The (100) surface of TiFeRuSi (F-43m) (no spin) was studied in r²SCAN, where its γ_surf equals 3.21 J/m2.
GaB2 (P6/mmm) was studied in r²SCAN, where its magnetization M equals 0.00 μB per atom.